A Zn_i⁰ center in Zn6Cd2S5Se3 (space group P3m1) (48-atom cell, from the pure elements) was studied in DFT-LDA (remark: doubtful: it includes the strain energy of another functional's geometry), where its E_form equals 2.9 eV.

Within DFT-LDA, a neutral W vacancy (site 3 of 3) in VW3Se8 (space group Pmm2) (24-atom cell, from the pure elements) (remark: doubtful: it includes the strain energy of another functional's geometry) is found to have an E_form of 5.0 eV.

Within OFR2, a V_Al⁰ center (8-fold site) in Al3CuRh4 (space group R-3m) (32-atom cell, from the pure elements) (remark: doubtful: it includes the strain energy of another functional's geometry) is found to have an E_form of 3.9 eV.

Within r²SCAN, a V_Cu⁰ center (4-fold site) in Cu7SrO12 (space group Im-3) (40-atom cell, from the pure elements) is found to have an E_form of 5.9 eV.

A Ca_Pt⁰ center (site 1 of 2) in Pt2Ca (space group P63/mmc) (36-atom cell, Pt-rich) was studied in PET-OMat-S (machine-learned potential), where its E_form equals 3.1 eV.

A B_i⁰ center in Cu3Mg2Ge (space group R-3m) (24-atom cell, from the pure elements) was studied in mBEEF (remark: doubtful: it includes the strain energy of another functional's geometry), where its E_form equals 2.9 eV.

A Ge_Si⁰ center (next to 1 Ge and 3 Sn) in Sn2GeSi (space group Pm) (24-atom cell, from the pure elements) was studied in PET-OMat-S (machine-learned potential), where its E_form equals -0.2 eV.

A neutral O interstitial in In5Al3As4Sb4 (space group R3m) (48-atom cell, from the pure elements) was studied in MACE-MPA-0 (machine-learned potential), where its E_form equals -1.0 eV.